Calculated properties

Fe2 Ir1 Rh6 (C2/m, No. 12) | r²SCAN | cell volume per atom: 14 Å^3/atom
Ag5 Cu2 (C2/m, No. 12) | r²SCAN | cell volume per atom: 16 Å^3/atom